First-principles data

As measured, Bi (R-3m) at ambient pressure has a shear modulus of 12.2 GPa (polycrystal, cast block, average over directions, torsion), a Young's modulus of 31.9 GPa (293 K), a C13 of 24.5 GPa (301 K) and a C33 of 38.1 GPa (301 K). As measured, Bi (trigonal, R-3m) at ambient pressure has a C11 of 63.7 GPa (single crystal, 298 K, adiabatic) and a C12 of 24.7 GPa (single crystal, 293 K, ultrasonic). Within PBEsol, rhombohedral Bi (R-3m) (at 2 GPa) is found to have a Hill shear modulus of 19.36 GPa, a Hill-averaged Young's modulus of 51.56 GPa, an elastic stiffness constant C11 of 90.80 GPa, an elastic stiffness constant C12 of 37.27 GPa, an elastic stiffness constant C13 of 38.72 GPa and an elastic stiffness constant C33 of 58.87 GPa.